Simulation summary

At the r2SCAN+rVV10 level, RbSbSe2 (P21/c) shows a net magnetic moment μ of 0.0 Bohr magnetons per atom. According to HSE06, Ra<sub>2</sub>PbPoO<sub>6</sub> (C2/m) has a theoretical energy band gap of 0.7 eV. According to r2SCAN, CoZnGe (Pnma) has a formation energy from the elements of 0.1 eV/atom. According to r2SCAN+rVV10, KBaTa<sub>2</sub>S<sub>6</sub> (P-6m2) has a volumetric mass density of 5.13 g/cm3, an E<sub>compound</sub> − E<sub>competing</sub> phases of 3 meV/atom, a cohesive energy E<sub>c</sub> of 5.39 eV/atom and a N(E<sub>F</sub>) of 0.09 per eV per atom. At the PBE level, Ta<sub>3</sub>Nb<sub>3</sub>InSn (R3) shows a formation energy from the elements of 0.0 eV/atom. At the r2SCAN+U level, Ba<sub>2</sub>ScUO<sub>6</sub> (Fm-3m) shows a volumetric mass density of 7.03 g/cm3 and an E<sub>compound</sub> − E<sub>competing</sub> phases of -78 meV/atom. According to r2SCAN+rVV10, RbBiCo<sub>2</sub>O<sub>5</sub> (Cmc2<sub>1</sub>) has a highest magnetic moment on any atom of 2.51 μB, a μ<sub>0M</sub> of 0.00 T and an energetic preference for ferromagnetism over the lowest-lying alternative ordering of -274 meV per magnetic atom. According to PBE, MnHg (Pnma) has a net magnetic moment μ of 0.0 Bohr magnetons per atom. At the r2SCAN+rVV10 level, Rb<sub>5</sub>Pd<sub>2</sub>Cl<sub>9</sub> (P2/m) shows a V/N of 32 Å³ per atom. At the r2SCAN+rVV10 level, perovskite-type RbNbO3 (Amm2) shows a shear modulus G of 56 GPa and a tensile modulus of 142 GPa. At the r2SCAN level, MgIrBi (F-43m) shows a net magnetic moment μ of 0.0 Bohr magnetons per atom. At the r2SCAN+U level, NaCuMnO4 (Pm) shows a formation energy from the elements of -1.5 eV/atom. According to r2SCAN+U, Cs<sub>2</sub>Co<sub>2</sub>O<sub>5</sub> (P-43m) has a net magnetic moment μ of 0.0 Bohr magnetons per atom. According to r2SCAN, LiIrH<sub>8</sub> (I-4) has a net magnetic moment μ of 0.0 Bohr magnetons per atom. At the r2SCAN level, LuHg<sub>2</sub>F<sub>7</sub> (Fd-3m) shows a V/N of 14 Å³ per atom. According to DD-r2SCANH with spin-orbit coupling, TlCu2NbS4 (Ama2) has a theoretical energy band gap of 2.4 eV.